Computed values

GGA-PBEsol gives YSc2N3 [Immm] a mean atomic volume of 12 Å³ per atom.
r²SCAN gives a Ca atom occupying a Cs lattice site in cesium hexabromoselenate (Cs2SeBr6) [Fm-3m] (1 of 8 replaced) a mean distance between the dopant and its 12 nearest neighbours of 3.684 Å and a ΔV_atom/V_atom of -1.541 %.
SevenNet-0 (machine-learned potential) predicts that Ti3CN2 [P-3m1] (remark: without LO-TO splitting) has an ω_max(Γ) of 628 cm-1.
GGA-PBEsol gives HfGeSn4N8 [Pm] an electron effective mass m* of 0.17 m_0.
GGA-PBE predicts that RuOs [C2/m] has a near-Fermi-level density of states (DOS, window half-width ≈ 0.4 eV) of 0.734 states/eV per atom, a free-carrier plasma energy averaged over all directions of 7.978 eV, a mean ρ0 × λ over crystal directions of 5.549 10⁻¹⁶ Ω m² and a mixing enthalpy (reference states: Os and Ru, both in space group P63/mmc) of -8.518 meV atom⁻¹.
SevenNet-l3i5 (machine-learned potential) predicts that a neutral Sb vacancy (site 1 of 2) in ordered InAs0.25Sb0.75 [P-4m2] (supercell size: 32 atoms, reference: pure elements) has a defect formation energy of 1.5 eV.
PBE+D3(BJ) predicts that a sheet of InSbSeTe2 [R3m] (1 layer) (remark: doubtful) has an electron affinity of 4.3 eV.
PET-OMat-S+D3(BJ) (machine-learned potential) gives a neutral Sr-on-Ca antisite (site 2 of 3) in ordered Sr0.5Ca1.5HgSn [P-4m2] (supercell size: 32 atoms, reference: pure elements) a defect formation energy of 0.0 eV.